Computed values

Task: estimate the OFR2 result for SnAgCa₂ in P4/mmm, no. 123.
Answer: formation energy -0.47 eV/atom

Q: What does MS2 give for AlGa₂MgBa in I4̄m2, no. 119 (remark: doubtful: it includes the strain energy of another functional's geometry)?
A: The formation energy is -0.37 eV/atom.

Q: What does DFT (LDA) give for Ca2HfZrO6 in C2/m?
A: The formation energy is -3.73 eV/atom.

Task: estimate the hybrid DFT (HSE06) result for WVSe₂Te₂ in P3m1, no. 156 (remark: doubtful: it includes the strain energy of another functional's geometry).
Answer: formation energy -0.50 eV/atom

Task: estimate the SevenNet-l3i5+D3(BJ) (machine-learned potential) result for ZnHgSn2O6 in R3.
Answer: formation energy -1.36 eV/atom

Q: What does r2SCAN-L give for CdLaCsTe₃ in Cmcm, no. 63 (remark: doubtful: it includes the strain energy of another functional's geometry)?
A: The formation energy is -1.34 eV/atom.

Task: estimate the DFT (PBEsol) result for AlZn₂V in P4/mmm, no. 123.
Answer: formation energy -0.17 eV/atom

Q: What does vdW-DF-cx give for CdZnBe₂Te₄ in Pm, no. 6 (remark: doubtful: it includes the strain energy of another functional's geometry)?
A: The formation energy is -0.34 eV/atom.

Task: estimate the rVV10 result for SnTiS₂Se₂ in Pm, no. 6.
Answer: formation energy -0.77 eV/atom

Q: What does rev-vdW-DF2 give for MoVSSe₃ in P3m1, no. 156?
A: The formation energy is -0.78 eV/atom.

Task: estimate the MS1 result for SC16 aluminum arsenide.
Answer: formation energy -0.44 eV/atom
Measurements on AlAs (F-43m) find a formation enthalpy of -28 kcal/mol.

Q: What does DFT (r2SCAN) give for FrLuSe2 in R-3m?
A: The formation energy is -1.91 eV/atom.

Q: What does SCAN+rVV10 give for AlNaPoTe in Ima2, no. 46?
A: The formation energy is -0.60 eV/atom.

Task: estimate the WC result for AgRu₃Ti₄ in Pmmm, no. 47 (remark: doubtful: it includes the strain energy of another functional's geometry).
Answer: formation energy -0.48 eV/atom

Q: What does DFT (PBEsol) give for stannite silver zinc tin sulfide?
A: The formation energy is -0.39 eV/atom.

Task: estimate the DFT (r2SCAN) result for Mo₂ScSi₂ in P4/mbm, no. 127.
Answer: formation energy -0.51 eV/atom

Task: estimate the PET-OMat-S (machine-learned potential) result for Sn₂Pb₄SeTe₅ in P3m1, no. 156.
Answer: formation energy -0.39 eV/atom

Q: What does PET-OMat-S (machine-learned potential) give for FePt2Cu in P4/mmm?
A: The formation energy is -0.22 eV/atom.

Task: estimate the DFT (PBEsol) result for Ga3AlP3As in Pmm2.
Answer: formation energy -0.41 eV/atom

Task: estimate the LAK result for Ca2PdIn in P4/mmm (remark: doubtful: it includes the strain energy of another functional's geometry).
Answer: formation energy -0.56 eV/atom

Task: estimate the DFT (PBEsol) result for CaAgCu4 in F-43m.
Answer: formation energy -0.11 eV/atom

Q: What does DFT (r2SCAN) give for Ag3AuCu2Sn2 in Amm2?
A: The formation energy is 0.07 eV/atom.

Q: What does DFT (r2SCAN) give for Hg₄Cd₂Se₅S in Cm, no. 8?
A: The formation energy is -0.42 eV/atom.

Task: estimate the DFT (r2SCAN) result for PbHf₃O₈ in I4̄2m, no. 121.
Answer: formation energy -3.03 eV/atom